Computed values

Compound	Functional	Remark	Dielectric constant κ (static)
glassy Ta-Al-Hf-O (cation ratio Ta:Al:Hf = 34:33:33)	DFT-r2SCAN	a learned potential made the glass	14.7
amorphous Ge45Se29S26	DFT-r2SCAN	a learned potential made the glass	15.3
amorphous Ge25Ga8Te67	DFT-r2SCAN	a learned potential made the glass	24.8
glassy Zr₂₀.₈Al₉.₅Si₇.₆O₄₄.₈N₁₇.₄	DFT-r2SCAN	a learned potential made the glass	17.4